Q: What does HSE06 give for HfRuGa5 [P4/mmm]?
A: The calculated Eg is 0.0 eV.

Task: estimate the r2SCAN result for Y4ZrNbZn6 [#12].
Answer: average DOS within approximately ±0.4 eV of the Fermi level 0.777 states/eV per atom

Q: What does HSE06 give for TaGa [Cmcm]?
A: The lowest Γ-point phonon frequency excluding acoustic modes (imaginary reported as negative) is 74.16 cm^-1.

Task: estimate the optB88-vdW result for Hf3CN2 [#71].
Answer: average DOS within approximately ±0.2 eV of the Fermi level 0.256 states/eV per atom

Q: What does LDA give for LaIrIn2 [#63] (remark: doubtful: it includes the strain energy of another functional's geometry)?
A: The formation enthalpy is -0.6 eV atom⁻¹.

Q: What does PBEsol give for ScAl3N4 [#156] (under biaxial strain of -1% in the (0001) plane)?
A: The strain energy Es is 2.535 meV atom⁻¹ and the avg. in-plane stress (+ = tension) is -3.583 GPa.

Task: estimate the rev-vdW-DF2 result for ScGeSe3 [#36] (remark: doubtful: it includes the strain energy of another functional's geometry).
Answer: formation enthalpy -0.9 eV atom⁻¹

Task: estimate the r2SCAN result for Ba2ScAgO4 [#123].
Answer: CBM effective mass 1.54 m0